Simulation summary

formula & space group & method & remark & mixing enthalpy with respect to Cm AsP$_{5}$ and Cm AsSb$_{5}$ [meV/atom] \\
\hline
AsSb3P2 & Cm & r2SCAN+D3(BJ) & doubtful & 34.93 \\
AsSb$_{4}$P & Cm & r2SCAN+D4 & doubtful: it includes the strain energy of another functional's geometry & 21.40 \\